Computed values

## InGaAs2 (Cm, monoclinic), Cm-ordered, unlike-pair fraction 44%
DFT (PBE) results
energy measured from that of the Cm ordering with an unlike-pair fraction of 61%: 7.959 meV per atom